With DD-PBE0 on HSE06 geometries, we obtain for a C_{N}-V_{N} pair in β-Si₃N₄ (P6₃/m) (charge -1, spin 1/2, on the N site with 3 Si at a mean 1.73 Å and the N site with 3 Si at a mean 1.74 Å, about Cs symmetry, nucleus: Si with 2 N at 1.77 Å and 1 C at 1.78 Å, 3.0 Å from the atom with the most spin) a N↑ − N↓ in the atom's Voronoi cell of 0.128 electrons.
With PBEsol on HSE06 geometries, we obtain for a Taᵢ center in m-HfO₂ (charge -2, spin 1/2, about C1 symmetry, nucleus: Hf with 7 O at 2.04 to 2.28 Å, 3.5 Å from the atom with the most spin) (remark: this charge is never the stable one) a N↑ − N↓ in the atom's Voronoi cell of 0.029 electrons.
Calculations on a Hfᵢ center in diamond cubic Si (Fd-3m) (charge +2, spin 1, about C3v symmetry, nucleus: Si with 4 Si at 2.33 to 2.44 Å and 1 Hf at 2.56 Å, 2.56 Å from the atom with the most spin) with r²SCAN on HSE06 geometries (remark: the ground state is unsure) yield a N↑ − N↓ in the atom's Voronoi cell of 0.076 electrons.
With r²SCAN on HSE06 geometries, we obtain for Ge on Al's site next to a vacancy of O in α-Al2O3 (R-3c) (charge 0, spin 1/2, about C1 symmetry, nucleus: O with 3 Al at 1.84 to 1.97 Å and 1 Ge at 1.95 Å, 1.95 Å from the atom with the most spin) a N↑ − N↓ in the atom's Voronoi cell of 0.044 electrons.
With PBEsol on HSE06 geometries, we obtain for a vacancy of O next to a vacancy of Si in HfSiO4 (I41/amd) (charge -3, spin 1/2, about Cs symmetry, nucleus: Si with 4 O at 1.62 Å, 3.64 Å from the atom with the most spin) a N↑ − N↓ in the atom's Voronoi cell of 0.005 electrons.
Calculations on Cu on Hf's site in HfZrO4 (Pc) (polar orthorhombic phase, Hf and Zr in alternate (001) planes, charge -1, spin 1, about C1 symmetry, nucleus: Cu with 5 O at 1.93 to 2.09 Å, part of the defect and with the most spin) with PBEsol on HSE06 geometries yield a N↑ − N↓ in the atom's Voronoi cell of 0.872 electrons.
Calculations on Zn on Si's site in 4H-SiC (P63mc) (4H polytype, charge -1, spin 1/2, on the hexagonal site of Si, about Cs symmetry, nucleus: Si with 4 C at 1.86 to 1.90 Å, 1.86 Å from the atom with the most spin, mean of 2 alike) with PBEsol on HSE06 geometries (remark: a mean over unlike nuclei or directions) yield a N↑ − N↓ in the atom's Voronoi cell of 0.009 electrons.
With PBEsol on HSE06 geometries, we obtain for a vacancy of Ga next to interstitial F in wurtzite GaN (P63mc) (charge +1, spin 3/2, about C3v symmetry, nucleus: F with 1 N at 1.46 Å, part of the defect, 2.58 Å from the atom with the most spin) (remark: a state with opposed spins is lower; the ground state is unsure) a N↑ − N↓ in the atom's Voronoi cell of 0.082 electrons.
Calculations on an Ag_{Ga} center in InGaZnO₄ (P2/m) (Ga and Zn ordered in rows, charge +1, spin 1/2, about Cs symmetry, nucleus: Ag with 5 O at 1.97 to 2.25 Å, part of the defect, 2.25 Å from the atom with the most spin) with DD-PBE0 on HSE06 geometries yield a N↑ − N↓ in the atom's Voronoi cell of 0.132 electrons.
With DD-PBE0 on HSE06 geometries, we obtain for an Au_{Zn} center in wurtzite ZnO (P6₃mc) (charge 0, spin 1/2, about Cs symmetry, nucleus: Au with 3 O at 2.04 to 2.25 Å, part of the defect and with the most spin) a N↑ − N↓ in the atom's Voronoi cell of 0.475 electrons.
Calculations on an Y_{Si} center in low quartz (SiO₂) (charge 0, spin 1/2, about C1 symmetry, nucleus: Si with 4 O at 1.60 to 1.61 Å, 3.53 Å from the atom with the most spin) with r²SCAN on HSE06 geometries yield a N↑ − N↓ in the atom's Voronoi cell of 0.000 electrons.
Calculations on a V_{Ge}-V_{Si} pair in zinc-blende Si₀.₅Ge₀.₅ (F-43m) (an ordered alloy, charge -2, spin 1, about Cs symmetry, nucleus: Ge with 4 Si at 2.40 to 2.43 Å, 4.06 Å from the atom with the most spin, mean of 2 alike) with DFT-HSE06 yield a N↑ − N↓ in the atom's Voronoi cell of 0.032 electrons, a s-orbital spin population in the atom's PAW sphere of 0.004 electrons, a p-orbital spin population in the atom's PAW sphere of 0.016 electrons and a d contribution to the site's PAW-sphere spin magnetisation of 0.001 electrons.